DFT-LDA predicts that Zn substituting for Bi in Bi4Si3O12 in I-43d (1 in 8) (remark: doubtful: the moment doesn't fit the electron count, so bands are partly filled on this k-mesh) has a net spin magnetic moment per cell of 0.553 Bohr magnetons and a largest atomic spin magnetic moment of 0.031 Bohr magnetons.
r2SCAN meta-GGA gives silicon on the gallium site (site 1 of 3) in In₂Ga₅Sb₇ in No. 119 (1 in 10) (remark: doubtful) a substitution energy of 1.43 eV.
DFT (PBEsol) predicts that a neutral sodium vacancy in trisodium nitride in No. 221 (32-atom cell, N-rich) has a defect formation energy of 2.13 eV.
TM predicts that Zr substituting for Sc in La3ScZn4 in P4/mmm (1 in 4) (remark: doubtful: it includes the strain energy of another functional's geometry) has a substitution energy of 0.04 eV.
r2SCAN meta-GGA gives CdHgZn₂Te₄ in No. 160 an a of 4.478 Å and a c lattice constant of 44.10 Å.
HSE06 hybrid DFT predicts that Ba₂CaB₂S₆(100) in No. 12 (9.9 Å film) has an electron affinity χ of 1.73 eV.
r2SCAN meta-GGA gives ZrNi3Zn2 in P-3m1 an a of 4.180 Å, a c lattice constant of 10.41 Å, a mass per unit volume of 8.388 g/cc, a ⟨dNN⟩ of 2.492 Å and a shortest nearest-neighbor distance of 2.377 Å.
LDA+U gives BaSrNiF₆ in No. 156 a magnetic moment per atom of 0.22 μB/atom.
HSE06 hybrid DFT gives CaZn in No. 63 a density of electronic states g(E) within roughly 0.4 eV on either side of the Fermi level of 0.619 states/eV per atom.
DFT-LDA predicts that Ta substituting for Nb (12-fold site) in Nb2B3 in C2/c (1 in 20) has a density of electronic states g(E) within roughly 0.4 eV on either side of the Fermi level of 0.287 states/eV per atom.
HSE06 hybrid DFT predicts that cobalt on the aluminum site in aluminium nitride in No. 216 (6.25% Co) has a calculated max. energy gap near EF of 1.539 eV, a calculated HOMO-LUMO gap of 1.372 eV, a net spin magnetic moment per cell of 4 Bohr magnetons and a largest atomic spin magnetic moment of 2.918 Bohr magnetons. As measured, undoped AlN (zincblende, F-43m) has a band gap of 5.34 eV.
DFT (PBEsol) predicts that CoAl₅(10-10) in No. 164 (12.1 Å film) has a surface energy γ of 1.23 J/m².
HSE06 hybrid DFT gives a neutral scandium vacancy (next to 6 Ga and 1 Ge) in Sc₄Ga₃Ge in No. 25 (32-atom cell, from the pure elements) (remark: doubtful: it includes the strain energy of another functional's geometry) a defect formation energy of 3.30 eV.
GAM gives the (100) surface of CaCuAl in Pnma (3.5 Å film) (remark: doubtful) a density of electronic states g(E) within roughly 0.2 eV on either side of the Fermi level of 0.689 states/eV per atom.
AM05 predicts that Mn₅PtC₂ in No. 71 (remark: doubtful: it includes the strain energy of another functional's geometry) has an E_form of 0.06 eV/atom.
r²SCAN+D3(BJ) gives TaTi2SnSe8 in P3m1 an E_form of -0.96 eV/atom.
r²SCAN+D3(BJ) predicts that IrPd₂Zn₅(100) in No. 139 (9.7 Å film) (remark: doubtful) has a density of electronic states g(E) within roughly 0.2 eV on either side of the Fermi level of 0.362 states/eV per atom.
r²SCAN+SOC predicts that YAu₄Sn in No. 123 has a density of electronic states g(E) within roughly 0.2 eV on either side of the Fermi level of 0.349 states/eV per atom.
DFT (PBEsol) gives a (001) film of BiAlO3 (about 10 Å thick (on the ordered crystal's own axes), with Ga for the outermost Bi) an electron affinity χ of 3.65 eV.
HSE06 hybrid DFT predicts that scandium on the calcium site (12-fold site) in Ca₃Pd₉B₂Ge in No. 147 (1 in 9) has a substitution energy of -0.87 eV.
HSE03 predicts that IrNi₅(10-10) in No. 189 (15.0 Å film) has a calculated energy gap of 0.00 eV.
r2SCAN meta-GGA predicts that MnGa₃(100) in No. 136 (15.4 Å film) (remark: doubtful) has an electron work function of 3.95 eV.
HSE06 hybrid DFT predicts that RbLiBr₂(100) in No. 71 (10.7 Å film) has an E_vac − E_VBM of 6.67 eV.
HSE06 hybrid DFT gives the (001) surface of FeTeO3F in P21/c (18.5 Å film) (remark: not the ground state) a largest atomic spin magnetic moment of 4.169 Bohr magnetons.